DFT results

crystal, symmetry, functional, mixing enthalpy with respect to R-3m GaSb and R-3m GaAs [meV per atom]
ordered GaSb0.5As0.5, No. 8, DFT-HSE06, 9.934